First-principles data

formula & case & theory & remark & result \\
\hline
unsupported (101) nanosheet comprising 6 cationic layers of t-ZrO$_2$ (P42/nmc) & indexed on a 3.6 × 3.6 × 5.2 Å cell, with 2 H2O taken up on each face, doped with 2 La for Zr and 1 O vacancy per 45 Å² cell, dopants in the second cation layer & r2SCAN+rVV10 & not checked against measurements; includes a lasting rearrangement of the host; sensitive to the arrangement of H; the k-mesh can miss a band edge & vacuum level on the side nearer the dopants minus the valence band edge energy 6.18 eV; IP (far surface) 6.89 eV; electron affinity of the surface near the dopants 2.12 eV; electron affinity of the far surface 2.82 eV; computed band gap E$_g$ (counting any surface states) 4.1 eV \\
a-SiO$_2$ (1 OH : 6 Si) with a single Ir interstitial & charge state 0, averaged over the lowest-energy site in each cell & r2SCAN & this method missed its lab check; the glass is a bond-switching model & NN distance around Ir 1.55 Å \\